Computed values

We ran r2SCAN meta-GGA on a Ba3P3N7(001) slab in P2/c (top layer Ba, then PN) and found that its energy separation of unfilled surface states below the conduction-band bottom is 0.72 eV and its mean in-plane tensile surface stress is 1.3 N/m. When a Ga2SnO4(100) slab in Ama2 (top layer half a plane of SnO, then O) is calculated with r2SCAN meta-GGA, the mean in-plane tensile surface stress is 0.1 N/m. We ran r2SCAN with HSE06 band edges on the F_{O} defect in Hf3ZrO8 in P-1 (site multiplicity 2, Wyckoff letter i, coordinates 0.43, 0.35, 0.83) (remark: further charges may be stable) and found that its (0/+1) charge transition level above the VBM is 4.85 eV and its (0/+1) charge transition level below the CBM is 0.67 eV. We ran r2SCAN+U on a random alloy of Ta2V0.75Cr0.25O6 in P42/mnm and found that its E_form is -3.0 eV atom⁻¹. We ran r2SCAN meta-GGA on a Ba2Nd2Cu2Ti2O11(112) slab in P4/mmm (top layer Cu, then O (out of TiO2), half a plane of Ba2O2, 2 O, TiO (out of TiO2) and Nd2O) (remark: 4f moments left out) and found that its Cu magnetic moment (topmost sites, within atomic spheres) is 0.20 Bohr magnetons. We ran r2SCAN with HSE06 band edges on the Cd_{i} defect in CdBeS2 in Pna2_1 (Δμ at the growth limit of lowest defect ΔHf) and found that its defect formation energy ΔHD,q (q = +2, EF = EV) is -0.74 eV, its defect formation energy ΔHD,q (q = +1, EF = EV) is 1.74 eV, its defect formation energy ΔHD,q (q = 0, EF = EV) is 4.44 eV, its defect formation energy ΔHD,q (q = -1, EF = EV) is 7.53 eV and its defect formation energy ΔHD,q (q = -2, EF = EV) is 10.89 eV. When C_{O}-Ti_{In} in cubic indium oxide is calculated with HSE06 hybrid DFT, the Eb for C_{O}[+2] + Ti_{In}[+1] + e⁻ ⇌ (C_{O}-Ti_{In})[+2] (positive means attraction) is 0.43 eV and the Eb for C_{O}[+2] + Ti_{In}[+1] + 2 e⁻ ⇌ (C_{O}-Ti_{In})[+1] (positive means attraction) is 0.62 eV. When silver hexafluoroaluminate (Ag3AlF6) in C2/m is calculated with r2SCAN meta-GGA, the nearest-neighbour bond length d(Al–F) is 1.81 angstrom and the nearest-neighbour bond length d(Ag–F) is 2.30 angstrom. We ran HSE06 hybrid DFT on Mn on Sc's site in zircon-type ScPO4 in I41/amd (remark: further charges may be stable) and found that its (0/+1) charge transition level above the VBM is 0.40 eV, its (0/+1) charge transition level below the CBM is 6.30 eV, its (-1/0) charge transition level above the VBM is 1.61 eV and its (-1/0) charge transition level below the CBM is 5.09 eV. We ran HSE06 hybrid DFT on the (110) surface of Mg2SnSiAs4 in I-4 (ending in MgSiAs2 over As, from the bulk band edges) and found that its electron affinity (EA) is 3.8 eV. We ran r2SCAN+rVV10 with HSE06 band edges on Si on Se's site in 2H-WSe2 in P63/mmc and found that its ZPL (e⁻ capture at q = 0) is 0.97 eV, its relaxation energy for electron capture in charge state 0 is 0.22 eV, its mean energy of the phonons coupled to electron capture by a center of charge 0 is 32 meV, its lower-bound Huang-Rhys factor for capture of an electron by the defect with charge 0 is 6.8, its classical barrier for electron capture by multiphonon emission at a center of charge 0 is 0.65 eV and its peak emission energy Eem for electron capture at charge 0 (if radiative) is 0.76 eV. When Mg on La's site in orthorhombic LaYO3 in Pnma is calculated with r2SCAN with HSE06 band edges (remark: further charges may be stable), the (-1/+1) charge transition level above the VBM is 0.95 eV and the (-1/+1) charge transition level below the CBM is 5.36 eV.